{"formula": "tin silicide SnSi7", "sg": "Cm", "case": "Ga on the Si site (GaSi) (site 1 of 7), with 7.14% gallium", "xc": "DFT-PBEsol", "lattice parameter a [Å]": 13.16, "b-axis lattice constant [Å]": 3.910, "unit-cell parameter c [Å]": 6.874, "lattice volume change on a per-atom basis [%]": 0.798}
{"formula": "Ni3Sn-type Ti3In", "xc": "DFT (LDA)", "computed bandgap energy [eV]": 0.00}
{"formula": "rock-salt ScC", "sg": "Fm-3m", "xc": "MACE-MPA-0 (machine-learned potential)", "bulk modulus K [GPa]": 141}
{"formula": "AlAs", "case": "(110) film, about 12 Å thick", "xc": "DFT-PBE", "EA [eV]": 4.30}
{"formula": "ScVGe4", "sg": "F222", "case": "(110) surface, 8.7 Å film", "xc": "DFT (LDA)", "remark": "doubtful: it includes the strain energy of another functional's geometry", "surface energy σ [J/m^2]": 1.48}
{"formula": "hafnium tantalum silicide HfTaSi", "sg": "Fmmm", "case": "(110) surface plane, 6.7 Å thin film", "xc": "DFT-PBE", "mean nearest-neighbor separation [Å]": 2.655, "slab thickness d between the centres of the outermost atoms [Å]": 5.474, "shortest interatomic distance [Å]": 2.581}
{"formula": "HgZnTeSe", "sg": "P3m1", "xc": "Stillinger-Weber (force field)", "polycrystalline shear modulus in the Voigt-Reuss-Hill approximation [GPa]": 19.09, "VRH-averaged elastic modulus E [GPa]": 51.36, "elastic constant C11 [GPa]": 75.92, "elastic constant C12 [GPa]": 42.68, "elastic constant C13 [GPa]": 42.45, "elastic constant C33 [GPa]": 94.35}
{"formula": "In3NAsSb", "sg": "P3m1", "case": "neutral N vacancy (VN), 24-atom supercell", "xc": "DFT-PBE", "mean outward relaxation of the nearest neighbours around the defect [Å]": 0.041, "largest displacement magnitude among host-lattice atoms [Å]": 0.683}
{"formula": "lead(II) fluoride (PbF2)", "sg": "P4_12_12", "case": "(001) surface plane, 6.0 Å thin film", "xc": "r2SCAN+D3(BJ)", "remark": "doubtful: it includes the strain energy of another functional's geometry", "surface energy σ [J/m^2]": 0.50}
{"formula": "CuPt-ordered InGaSb2 (11-20) surface", "case": "11.4 Å thin film", "xc": "PBE+D3", "ionisation energy [eV]": 4.54}
{"formula": "magnesium sulfide MgS2", "sg": "R-3m", "case": "(11-20) surface plane, 7.9 Å thin film", "xc": "vdW-DF-cx", "computed Eg (direct) [eV]": 1.317}
{"formula": "barium lanthanum tantalum oxide Ba2LaTaO6", "sg": "C2/m", "case": "Ag on the Ba site (AgBa), substituted fraction x = 1/8", "xc": "DFT-PBEsol", "lattice parameter a [Å]": 10.55, "b-axis lattice constant [Å]": 6.056, "unit-cell parameter c [Å]": 6.092, "average nearest-neighbor distance at the 5-coordinate dopant site [Å]": 2.424, "lattice volume change on a per-atom basis [%]": -0.154}
{"formula": "Al2NP (11-20) surface", "sg": "R3m", "case": "5.2 Å thin film", "xc": "PBE+D3", "computed bandgap energy [eV]": 0.83}
{"formula": "delta1-molybdenum mononitride (11-20) surface", "case": "4.3 Å thin film", "experiment": "MoN (phase not stated): work function = 5.33 eV (capacitor top electrode material)", "xc": "DFT-PBEsol", "work function Φ [eV]": 4.16}
{"formula": "Fe-Pt-Ni compound FePtNi6", "sg": "P4/mmm", "xc": "TPSS", "density of states within about 0.4 eV of the Fermi energy [states/eV per atom]": 1.148, "DOS spin polarization near EF [%]": -54.70, "largest atomic spin magnetic moment [μ_B]": 2.911}
{"formula": "θ-Al2O3", "sg": "C2/m", "experiment": "Al2O3 (sapphire, R-3c): band gap = 9.25 eV", "xc": "PBE+D3(BJ)", "computed Eg (direct) [eV]": 5.159}